When HfS<sub>2</sub>:N (space group P-3m1) with N substituting 2.08% of S, [N_S] = 6.2×10²⁰ cm⁻³ (bulk layered solid, periodic dopant array in the neutral charge state, lattice constrained to that of the undoped solid (r2SCAN+rVV10)) is calculated with r²SCAN on r²SCAN+rVV10 geometries (remark: the same calculation in HSE06 missed its lab check), the relative change in the optical effective mass due to spin-orbit coupling for the undoped host at the same hole density in the rigid-band approximation is 4 %.
We ran LAK on r²SCAN geometries on an O atom (bonded to 3 In; 3.76 Å from the defect) at interstitial H (charge +1; as a hydroxyl; nearest metals In at 2.5 Å, In at 2.5 Å, In at 2.8 Å, In at 3.0 Å and In at 3.1 Å) in non-crystalline In-Ga oxide of metal composition In:Ga = 2:1 (remark: such values missed their lab check; a learned potential made the glass) and found that its ¹⁷O quadrupolar coupling constant C_Q is 5.25 MHz.
We ran HSE06-D3(BJ) on r²SCAN+rVV10 geometries on a bilayer of SnSSe (S-Sn-Se from the bottom) on ZrSe2 in AbC CbA stacking (sites lettered from the bottom, anions in capitals, strained to a common lattice) (remark: not checked against measurements; sensitive to the layer spacing, which this method didn't relax) and found that its E − E(AbC AcB) is 128.25 meV per unit cell.
We ran r²SCAN molecular dynamics on the recoil ejection of HfF from the surface of initially bare amorphous HfO2, then modified (O replaced by 2 F: 10.0 per nm²) (kick along the outward normal to the group HfF as a whole with ligands that it shared with its neighbours, which has 5 Hf-O, 2 Hf-F and 1 F-Hf bonds to the surface and whose Hf lies 3.97 Å below the highest atom, 1.19 nm² cell at 0 K, one trajectory after a recoil of 21.07 eV, the departing fragment being the kicked atoms with any ligands that hung on them, less any that have broken away) (remark: may be off, as the trajectory didn't conserve energy well; a learned potential made the glass) and found that its local magnetic moment of the ejected fragment (atomic spheres) at 13.11 fs is 0.00 Bohr magnetons, its local magnetic moment of the ejected fragment (atomic spheres) at 23.89 fs is 0.00 Bohr magnetons, its local magnetic moment of the ejected fragment (atomic spheres) at 38.15 fs is 0.00 Bohr magnetons, its local magnetic moment of the ejected fragment (atomic spheres) at 53.73 fs is 0.00 Bohr magnetons, its local magnetic moment of the ejected fragment (atomic spheres) at 71.16 fs is 0.00 Bohr magnetons and its local magnetic moment of the ejected fragment (atomic spheres) at 87.93 fs is 0.00 Bohr magnetons.
We ran r²SCAN+rVV10 on a Pca2_1 ZrO<sub>2</sub> (101) slab in vacuum (8 cation layers) (P<sub>s</sub> ∥ c, each face modified by 1 × (3 O out, 2 N in) per 37 Å² cell, faces labeled by P as cut) (remark: not checked against measurements; the film left that phase as it relaxed, and what it became depends on the search) and found that its percent change in the distance between cation planes 7 and 8 with respect to the bulk (counting from the positively polarized surface) is -18.7 %.
When S on P's site next to interstitial H in zinc-blende InP in F-43m (in its lowest form at each charge) is calculated with r²SCAN, the lowest principal value of the force dipole tensor at defect charge q = 0 (positive when it dilates the crystal) is 2.1 eV, the second-largest principal component of the elastic dipole tensor for charge state 0 (positive if the defect expands the lattice) is 2.1 eV and the P<sub>1</sub> in the 0 charge state (elastic dipole principal values ordered P<sub>1</sub> ≥ P<sub>2</sub> ≥ P<sub>3</sub>, positive for dilatation of the crystal) is 3.0 eV.
We ran HSE06 on r²SCAN geometries on an In atom (bonded to 5 O; 3.75 Å from the defect) at an O vacancy with one H 3.6 Å away (charge -1; as H on metal; the missing O was bonded to 1 In, 2 Ga and 1 Zn; the metals nearest to the vacant site are Ga at 1.3 Å, In at 1.7 Å, Zn at 2.7 Å, Ga at 3.1 Å and Zn at 3.3 Å) in a-InGaZnO (In:Ga:Zn = 2:1:3) (remark: such values missed their lab check, which had only other elements; a learned potential made the glass; metals trap two of the electrons, and in HSE06 such forms are almost never as stable as charge +1) and found that its C_Q(¹¹⁵In) is -177 MHz.
When the reaction Mo5Si3(s) + MoCl4(g) → 2 Mo3Si(s) + SiCl4(g) is calculated with optB88-vdW//rev-vdW-DF2 (remark: this method missed its lab check, putting depositions too far uphill), the electronic reaction energy ΔE<sub>r</sub> is -1.85 eV, the free energy change of the reaction at 200 °C, 1 bar of each gas is -1.61 eV, the free energy change of the reaction at 300 °C, 1 bar of each gas is -1.56 eV and the free energy change of the reaction at 400 °C, 1 bar of each gas is -1.51 eV.
We ran r²SCAN+rVV10 on the clean Pd(111) surface after uptake of 11.4 F atoms/nm² (in-plane supercell area: 0.79 nm2) (remark: a rebuilt layer, which a real surface needn't reach; its electronic state is in doubt; r2SCAN+rVV10's magnetism here may be an artefact) and found that its number of cleaved back bonds in the supercell is 12.
We ran ωB97M-V/C-PCM//B3LYP-D4 on the aqueous cleavage of the Ta-O bond of TaO(OH)2-OTaO(OH)2 (a cluster model of Ta2O5) by H3PO4 (2 further explicit waters, etchant at 1 mol/L, a path on which the metal first binds the new group) (remark: this method missed its lab check; a lower path may exist; the metal has fewer neighbors than in many solids, so may react far more easily than its film; the metal may hold too few waters; ωB97M-V's barriers on metals are below measured ones; forms with a further bridge, which can be much lower, were left out) and found that its overall free-energy barrier ΔG‡ (25 °C, largest climb from the reactants or any earlier minimum) is 93.8 kJ mol⁻¹ and its log₁₀(k<sub>TST</sub>/s⁻¹) per bond (25 °C, [etchant] = 1 M) is -3.6.
We ran LAK on r²SCAN geometries on a Ga atom (bonded to 6 O; 3.31 Å from the defect) at an O vacancy with one H 2.5 Å away (charge -1; as H on metal; the missing O was bonded to 3 Ga; the metals nearest to the vacant site are Ga at 1.1 Å, Ga at 1.6 Å, Ga at 2.5 Å, Ga at 3.1 Å and Ga at 3.4 Å) in a-Ga<sub>2</sub>O<sub>3</sub> (remark: such values missed their lab check; a learned potential made the glass; metals trap two of the electrons) and found that its ⁷¹Ga quadrupolar coupling constant C_Q is 8.5 MHz.
When Hf on Al's site in wurtzite AlN in P63mc (charge -1, spin 1, about Cs symmetry, nucleus: Al with 4 N at 1.84 to 1.91 Å, 5.25 Å from the atom with the most spin) is calculated with PBEsol on HSE06 geometries (remark: the ground state is unsure), the ²⁷Al nuclear quadrupole coupling constant (NQCC) is -2.65 MHz and the atomic spin population (Voronoi partitioning) is 0.020 electrons.
When an O atom (bonded to 4 Hf at 2.14 to 2.27 Å; 2.4 Å from the defect's centre; 5.1 Å into the monoclinic HfO2 from the interface) at an O vacancy (charge 0; 5.9 Å into the monoclinic HfO2 from the interface) in a stack of monoclinic HfO<sub>2</sub>(001) film on an amorphous SiO<sub>2</sub> substrate is calculated with HSE (remark: one small model of the interface), the ground-state IAO charge of O is -0.78 e.
We ran LAK on r²SCAN+rVV10 geometries on Se-substituted 2H-MoTe<sub>2</sub> (P63/mmc, 6.25% of the Te sublattice, 1.6×10²¹ dopants/cm³) (layered bulk, periodic dopants (q = 0), undoped r2SCAN+rVV10 cell, w/o SOC) (remark: not checked against measurements) and found that its energy shift on doping of the lowest component of the split conduction band minimum is 0.008 eV, its Bloch spectral weight of the lowest-lying level of the split CB edge is 88 %, its doping-induced shift of the second-lowest level of the split conduction band edge is 0.134 eV and its spectral weight of the second-lowest level of the split conduction band edge is 10 %.
When a Si atom (bonded to 3 O and C) of intact adsorbed SiPh(OMe)3 on SiO<sub>2</sub> (amorphous, dried, strained and exposed Si, free OH: 1.4/nm²) (coverage = 0.69/nm2) is calculated with HSE06 ΔSCF on r²SCAN+rVV10 geometries (remark: its lab check passed, but had no case like this; one small patch, and a learned potential made the glass; the surface is metastable, as it has a lower form; at best metastable, as a reacted form is lower), the BE(Si 2p3/2) relative to E<sub>vac</sub> of the surface prior to adsorption (single-line experimental calibration) is 108.66 eV and the ΔBE(Si 2p3/2) vs. the substrate peak is -0.19 eV.
When the reaction Ti(acnac)2* + Hacnac(g) → Ti(acnac)3* + H* (on O) (acnac = 4-iminopent-2-en-2-olate) at a top Ti atom (originally bonded to 5 O) on clean anatase TiO<sub>2</sub>(101) (in-plane supercell area: 1.55 nm2) is calculated with r²SCAN+rVV10 (remark: not checked against measurements; a state may be metastable; crowded by its periodic images), the reaction energy of ligand uptake is -0.93 eV.
We ran binary-encounter-Bethe (BEB) theory on G0W0 levels//ωB97X-D3(BJ) on gaseous SeBr2 (name: selenium dibromide) (remark: not checked against measurements) and found that its total cross section for ionization by electron impact at 70 eV is 12.9 Å², its total cross section for ionization by electron impact at 100 eV is 11.9 Å², its total cross section for ionization by electron impact at 200 eV is 8.76 Å², its total cross section for ionization by electron impact at 500 eV is 4.84 Å² and its total cross section for ionization by electron impact at 1000 eV is 2.86 Å².
We ran r²SCAN+rVV10//rev-vdW-DF2 on Al(CH<sub>3</sub>)<sub>3</sub> adsorbed on Al/Cu-terminated θ-CuAl<sub>2</sub> (101) slab (remark: the same calculation in rev-vdW-DF2 missed its lab check on binding energies; some starts fell apart, so it may be short-lived) and found that its harmonic ΔG<sub>ads</sub> at 200 °C, 10 Pa is 0.23 eV, its harmonic ΔG<sub>ads</sub> at 300 °C, 10 Pa is 0.49 eV and its harmonic ΔG<sub>ads</sub> at 400 °C, 10 Pa is 0.75 eV.
We ran harmonic transition-state theory on optB88-vdW//rev-vdW-DF2 on the surface step SiH<sub>3</sub>Cl* → SiH<sub>3</sub>* + Cl* on the Ni termination of δ-Ni<sub>2</sub>Si(100) (cell axes b < a < c) covered beforehand with 5.7 CO per nm² (periodic surface cell of 1.05 square nanometres) (remark: the same calculation in rev-vdW-DF2 missed its lab check on clean surfaces' barriers; the barrier may be too high, as the path starts above the reactants' lowest state; the layer rearranges into a higher form than its reference, and a lower one may exist; no saddle was found on the path) and found that its log₁₀ of the reaction probability per gas-surface collision at 300 °C, without blocking by the layer is -0.2.
When the Mo/o-Hf<sub>0.5</sub>Zr<sub>0.5</sub>O<sub>2</sub>/Mo stack in short circuit ((001)-oriented Pca2_1 film, (110)-oriented metal) (8 cation planes thick, ordered alloy, bcc Mo strained to fit the film, abrupt single-domain model, polarization counted from cubic fluorite, with W in place of all the outermost cations and 1 O added for each outermost cation at its top interface, polarized away from the top interface) is calculated with TASK on r²SCAN+rVV10 geometries (remark: not checked against measurements; the film became distorted at an interface), the E<sub>z</sub> in the film (+z along the out-of-plane polarization) is -6.3 MV/cm.
We ran HSE06 on r²SCAN geometries on an O atom (bonded to 2 In and 2 Ga; 2.73 Å from the defect) at an O vacancy holding one H (charge -1; as H on metal; the missing O was bonded to 1 In, 1 Ga and 2 Zn; nearest metals Ga at 1.8 Å, Zn at 2.1 Å, In at 2.4 Å, Zn at 2.7 Å and Ga at 3.2 Å) in amorphous In-Ga-Zn oxide (In:Ga:Zn = 3:2:1) (remark: such values missed their lab check; a learned potential made the glass; it may ionize in a larger cell; metals trap two of the electrons, and in HSE06 such forms are almost never as stable as charge +1) and found that its ¹⁷O quadrupolar coupling constant C_Q is -3.45 MHz.
We ran r²SCAN on α-Ga2O3 (R-3c) with F on 1.04% of the O sites (6.5×10²⁰ cm⁻³) (periodic array of neutral dopants, at the undoped r2SCAN lattice, no spin-orbit coupling) (remark: not checked against measurements) and found that its number of free electrons per dopant atom is 1.
When P diffusion along the Σ = 9 (114)[1-10] symmetric tilt boundary in body-centered cubic Mo is calculated with RPBE (remark: the same calculation in r2SCAN missed its lab check), the activation energy for diffusion along [1-10] (including any defect formation energy) is 1.40 eV, the activation energy for diffusion along [22-1] (including any defect formation energy) is 3.11 eV, the change in diffusion activation energy from bulk to boundary (direction of lowest activation energy) is -2.22 eV and the activation energy of the triple product sδD_gb minus that of bulk diffusion (easiest direction) is -4.14 eV.
We ran r²SCAN on a Sn<sub>Zn</sub> center in zincblende ZnTe (uncharged defect, tin relaxed away from the ideal site, effectively an interstitial with an adjacent vacancy) and found that its on-site IFC of Sn (softest axis) is 3.1 eV/Å², its intermediate principal value of the onsite force-constant tensor Φ<sub>ii</sub> of the tin atom is 6.9 eV/Å² and its maximum principal value of the onsite force-constant tensor Φ<sub>ii</sub> of the tin atom is 6.9 eV/Å².
We ran harmonic transition-state theory on optB88-vdW//rev-vdW-DF2 on N<sub>2</sub>H<sub>4</sub>* → NH<sub>2</sub>NH* + H* on Ru(0001) precovered with 2.0 tmm nm⁻² (1.02 nm² cell, tmm: trimethylenemethane) (remark: the same calculation in rev-vdW-DF2 missed its lab check on clean surfaces' barriers) and found that its log10(k<sub>1</sub>/s⁻¹), forward step, T = 200 °C is 7.1, its log10(k<sub>1</sub>/s⁻¹), forward step, T = 300 °C is 8.2, its log10(k<sub>1</sub>/s⁻¹), forward step, T = 400 °C is 9.0 and its log10 of the reverse rate constant in s⁻¹ at 300 °C, per site at unit coverages is 0.1.
When an H atom (neighbours Ga at 1.82 Å (which has 4 O), Ga at 1.85 Å (5 O); nearest O at 2.64 and 2.69 Å) at an O vacancy holding one H (charge 0; as H on metal; the missing O was bonded to 2 Ga; nearest metals Ga at 1.7 Å, Ga at 2.1 Å, Ga at 2.7 Å, Zn at 2.8 Å and Zn at 3.1 Å) in a-InGaZnO (In:Ga:Zn = 1:4:1) is calculated with LAK on r²SCAN geometries (remark: a learned potential made the glass; it may ionize in a larger cell; this form is never the stable one in HSE06), the spin-up minus spin-down s-electron count in the atomic PAW sphere is 0.031 electrons.
When CH<sub>4</sub> on the bare (110) surface of rutile GeO<sub>2</sub> (non-dissociative adsorption, θ = 0.93 nm⁻²) is calculated with rev-vdW-DF2//r²SCAN+rVV10 (remark: depends on the slab's thickness), the ΔE<sub>ads</sub> (negative means binding) is -0.23 eV.
When *CHCHO + *O → *CHCO + *OH on Ir(100) is calculated with optB88-vdW//rev-vdW-DF2 (remark: not checked against measurements), the reaction energy at infinite separation of the adsorbed species is -0.20 eV.
We ran TASK on As-on-Ga substitution close to the Al<sub>2</sub>O<sub>3</sub>/In<sub>0.5</sub>Ga<sub>0.5</sub>As(001) interface, In<sub>0.5</sub>Ga<sub>0.5</sub>As cation-terminated (3.1 Å into the In<sub>0.5</sub>Ga<sub>0.5</sub>As from interface 1, the upper cation-terminated (001) face of In<sub>0.5</sub>Ga<sub>0.5</sub>As against Al<sub>2</sub>O<sub>3</sub>, site bonded to 4 As) (remark: one site in one model; the defect moves or rebonds away from this site; the same calculation in HSE06 missed its lab check) and found that its (+1/0) charge transition level above the VBM of In<sub>0.5</sub>Ga<sub>0.5</sub>As is 0.42 eV.
We ran r²SCAN with semicore states on a Zn atom (bonded to 4 O at 1.91 to 2.11 Å) (the higher in coupling of 2 such) in non-crystalline Ga-Zn oxide of metal composition Ga:Zn = 1:2 (no defects, quench #5) (remark: such values missed their lab check; a learned potential made the glass) and found that its nuclear quadrupole coupling constant C_Q of ⁶⁷Zn is 19.9 MHz.
We ran r²SCAN on Mn diffusion by exchange with a vacancy in MoC in P-6m2 (occupying the C lattice site, associated with a missing C atom) and found that its Bader atomic charge of manganese in the transition-state configuration is -0.23 e, its local magnetic moment on Mn in the transition state is 0 Bohr magnetons, its V<sub>rel</sub> (saddle point) is 9.7 Å3, its shortest Mn-C interatomic distance at the saddle point is 2.10 Å and its shortest Mn-Mo interatomic distance at the saddle point is 2.21 Å.
When a C atom (bonded to 2 H, C and Ga; C-C 1.53 Å, C-Ga 2.05 Å; one of 2 alike) of intact adsorbed GaEt3 on pristine Co(0001) (coverage = 1.19/nm2) is calculated with PBEsol ΔSCF on r²SCAN+rVV10 geometries (remark: its lab check passed, but had no case like this; at best metastable, as a reacted form is lower), the BE(C 1s) relative to the Fermi edge with single-line experimental calibration is 283.27 eV.